Computed values

| formula | symmetry | case | experimental value | theory | theoretical electronic band gap [eV] |
|---|---|---|---|---|---|
| Ba4Pb2Bi5 | P2/m | - | - | HISS | 0.00 |
| AgGaTe2 | P21/c | - | AgGaTe2 (chalcopyrite, I-42d): band gap 1.32 eV (300 K) | HSE | 1.31 |
| tetragonal Mg2TiAu3 | P4/mmm, tetragonal | - | - | MS-PBEl | 0.00 |
| trigonal ordered NiSe0.5S1.5 | P-3m1, trigonal | - | - | r2SCAN+D3(BJ) | 0.00 |
| monoclinic Ga2AlB2As5 | Cm, monoclinic | - | - | HSE | 1.08 |
| Nb4W2Mo3 | P-3m1 | (11-20) surface, 6.8 Å film | - | HSE | 0.00 |
| (10-11)-oriented rhombohedral Fe3AlGe surface | R-3m, rhombohedral | slab thickness = 4.2 Å | - | PBEsol+DMFT | 0.00 |
| ZrAuIn | P-62m | (10-10) surface, 6.2 Å film | - | BEEF-vdW | 0.00 |